{"compound": "In2GaTe2Se", "space_group": "P-3m1", "system": "+3% biaxial strain in the (11-20) plane", "method": "r²SCAN", "volume [Å³ per atom]": 28}
{"compound": "NbZrW", "space_group": "Imma", "method": "PBEsol", "longitudinal speed of sound in a polycrystal [km/s]": 4.794, "transverse speed of sound in a polycrystal [km/s]": 2.270, "elastic Debye temperature [K]": 286.0}
{"compound": "BiGa3S2Te4", "space_group": "R3m", "method": "r²SCAN+D3(BJ)", "density of states within about 0.2 eV of the Fermi level [states/eV per atom]": 0.262}
{"compound": "HfMo3S6Te2", "space_group": "P3m1", "method": "r²SCAN+D3(BJ)", "elastic constant C33 [GPa]": 52.81, "elastic constant C44 [GPa]": 12.46, "Poisson's ratio (Hill average)": 0.251}
{"compound": "CdTiSO6", "space_group": "P312", "method": "B3LYP", "elastic constant C33 [GPa]": 159.7, "elastic constant C44 [GPa]": 30.87, "Poisson's ratio (Hill average)": 0.328, "longitudinal speed of sound in a polycrystal [km/s]": 6.618, "transverse speed of sound in a polycrystal [km/s]": 3.352, "elastic Debye temperature [K]": 501.5}
{"compound": "MgLaScIn", "space_group": "F-43m", "method": "rev-vdW-DF2", "energy of formation [eV per atom]": -0.3}
{"compound": "MnFeNi", "space_group": "Imm2", "method": "PBEsol", "remark": "doubtful", "energy of formation [eV per atom]": 0.0}
{"compound": "K5AuO2S", "space_group": "P4/mmm", "method": "MACE-MPA-0+D3(BJ) (machine-learned potential)", "bulk modulus [GPa]": 28}
{"compound": "Ca2AuBi", "space_group": "Fm-3m", "system": "(001)-plane biaxial strain: -2.25%", "method": "revTPSS", "energy relative to the unstrained cell [meV/atom]": 9.306, "mean in-plane stress, positive in tension [GPa]": -2.426}
{"compound": "Zn4HgO5", "space_group": "I4/m", "method": "PBEsol", "energy of formation [eV per atom]": -1.1}
{"compound": "Al6P4AsSb", "space_group": "P3m1", "method": "PBEsol", "remark": "without LO-TO splitting", "top optical phonon [cm⁻¹]": 452}
{"compound": "ZrRuNiIn", "space_group": "F-43m", "method": "PBEsol", "calculated band gap [eV]": 0.0}
{"compound": "TaNbMoSi6", "space_group": "P2", "method": "PET-MAD-S 1.6 (machine-learned potential)", "volume [Å³ per atom]": 14}
{"compound": "kesterite Ag2ZnSiS4", "method": "r²SCAN", "mean electron mass [electron masses]": 0.22}
{"compound": "BaMg4Ge3", "space_group": "P4/mmm", "method": "r²SCAN", "bulk modulus [GPa]": 52}
{"compound": "KBC", "space_group": "P63/mmc", "method": "PBEsol", "lowest optical phonon at the zone centre (negative if imaginary) [cm⁻¹]": 103.9, "onset of strong absorption (10 per μm) [eV]": 1.086, "reflectance at 589 nm [%]": 27.02, "refractive index at 589 nm": 2.152, "extinction coefficient at 589 nm": 1.363, "refractive index at 193 nm": 2.007}